silicon, substitutional vanadium atom, net spin 1 μB at charge 0 and 2 μB at charge -1 by DFT (r2SCAN) (remark: the spin is unsure; such energies were too low in their lab check) -> vertical emission energy if radiative (electron capture at charge 0) 0.65 eV, vertical photoionization energy (electron release from charge -1) 0.71 eV, vertical emission energy if radiative (hole capture at charge -1) 0.07 eV, vertical photoionization energy (hole release from charge 0) 0.13 eV
α-cristobalite SiO2(101) with 4.9 single silanols per nm², Cl atom (in CH4Cl2HfN; bonded to Hf; one of 2 alike) of the adsorbed product of the step O-HfCl3* + MeNH2 → O-HfCl2(NHMe)* + HCl (earlier: HfCl4 binds at O-H and loses Cl as HCl), coverage 0.61 per nm² by PBEsol ΔSCF on r2SCAN+rVV10 geometries (remark: its lab check passed, but had no case like this; the product may have lower forms) -> core-level Cl 2p3/2 binding energy (from the vacuum level of the adsorbate-free surface, calibrated to one measured line) 204.75 eV
180° domain wall on the (314̄0) plane in wurtzite BN, an IDB* with a kink every 3½ cells, whose step moves those kinks, at +4% biaxial strain across the polar axis by r2SCAN+rVV10 -> mean bond length of B (inside a domain) 1.603 Å, mean bond length of B (at the wall) 1.598 Å, mean bond length of B (at the moving wall's transition state) 1.595 Å
otherwise H-covered (0001) surface of 4H-SiC, reaction CH3* → CH2* + H* (decomposition of an adsorbed fragment; the group's H moves to a surface Si atom that is two bonds from its site) at two neighbouring top atoms (Si-CH3 and bare Si), 0.98 nm² cell by r2SCAN+rVV10 -> H-Si distance at the transition state (a bond that the reaction forms) 1.69 Å, C-H distance at the transition state (a bond that the reaction breaks) 1.65 Å, lower bound on the transition state's imaginary frequency 1453 cm-1